DFT results

Q: What does B2GP-PLYP-D3(BJ)//ωB97X-D3(BJ) give for the gas-phase dissociative electron attachment e⁻ + CrO2(OiPr)2 → CrO2(OiPr) + OiPr⁻ (remark: not checked against measurements; the double hybrid and the other functionals disagree; spin-contaminated)?
A: The thermochemical threshold energy at 0 K is 4.21 eV.

Task: estimate the B2GP-PLYP-D3(BJ)//ωB97X-D3(BJ) result for the gas-phase dissociative ionization e⁻ + YEt2(NH2) → YEt2 + NH2⁺ + 2 e⁻ (remark: not checked against measurements).
Answer: thermochemical threshold energy at 0 K 15.37 eV